Computed values

an additional O atom in a-Ni50Zr50 (in one cell, at the highest saddle of the easiest endless path, with nearby atoms Ni 1.99, Zr 2.08, Zr 2.21, Zr 2.46, Zr 2.50 Å away) was studied in DFT (r2SCAN) (remark: a learned potential made the glass), where its imaginary wavenumber of O with the host held fixed, lowest of its three modes equals 173 cm⁻¹, its middle of the three O normal-mode frequencies in a rigid host equals 234 cm⁻¹ and its ω_max of the three O vibrational modes in the frozen-host approximation equals 482 cm⁻¹.